[DFT-LDA] Mg3CdIr4Rh4Al4 (P-43m) (remark: doubtful: it includes the strain energy of another functional's geometry): formation energy = -0.66 eV/atom
[DFT (PBEsol)] Al2Nb4CN (P-31m): formation energy = -0.73 eV/atom
[RPA@PBEsol] PdV (P4/mmm) (remark: doubtful: it includes the strain energy of another functional's geometry): formation energy = -0.27 eV/atom
[optPBE-vdW] Sr2Cr2O5 (Pmmm) (remark: doubtful: it includes the strain energy of another functional's geometry): formation energy = -2.51 eV/atom
[DFT (PBEsol)] Pt5Au (P-62m): formation energy = 0.10 eV/atom
[HSE06 hybrid DFT] Sn3TiS4Te4 (C2) (remark: doubtful: it includes the strain energy of another functional's geometry): formation energy = -0.42 eV/atom
[r2SCAN meta-GGA] Pd5Si2 (C2/c): formation energy = -0.60 eV/atom
[MACE-MPA-0 (machine-learned potential)] CoMn2Ge (P4/mmm): formation energy = -0.13 eV/atom
[GAM] NbWSi3C5 (P3m1) (remark: doubtful: it includes the strain energy of another functional's geometry): formation energy = 0.48 eV/atom
[DFT (PBEsol)] AlTi4C2Se (P-6m2): formation energy = -0.95 eV/atom
[r2SCAN meta-GGA] ordered Sr1.5Ca1.5Si5 (C2): formation energy = -0.40 eV/atom
[MS1] HgTlF3 (Pm-3m): formation energy = -1.44 eV/atom
[r2SCAN meta-GGA] RuSr3Se6 (R-3c): formation energy = -1.22 eV/atom
[MACE-MPA-0 (machine-learned potential)] ordered TiRhGa0.5Al0.5 (P-6m2): formation energy = -0.75 eV/atom
[HSE06 hybrid DFT] Pb2GeBr6 (R-3m) (remark: doubtful: it includes the strain energy of another functional's geometry): formation energy = -0.87 eV/atom
[DFT (PBEsol)] ZnNi2Y (Pmma): formation energy = -0.43 eV/atom
[WC] spinel TiS2: formation energy = -1.54 eV/atom [lab value: TiS2 (hexagonal, P-3m1): formation enthalpy -407.1 kJ/mol (298 K)]
[r2SCAN+SOC] Mg2NbZr3C2 (P-6m2): formation energy = -0.51 eV/atom
[DFT (PBEsol)] Sn2Ag3 (C2/m): formation energy = 0.06 eV/atom
[OFR2] HfPo (P6_3/mmc): formation energy = -0.18 eV/atom
[rev-vdW-DF2] SnTaS4 (P-6m2): formation energy = -0.67 eV/atom
[r2SCAN+D3(BJ)] SrCaNI (P63mc): formation energy = -1.50 eV/atom
[rev-vdW-DF2] InPO (C2/m): formation energy = -0.75 eV/atom
[DFT (PBEsol)] VAg3Sc3Te8 (R-3m): formation energy = -0.58 eV/atom